Crystal  Symmetry  Method  Result
LaBe2H7  Cm  r2SCAN meta-GGA  heat of formation -0.3 eV per atom
BaUIr2  R-3m  HSE06 hybrid DFT  V/N 27 Å³ per atom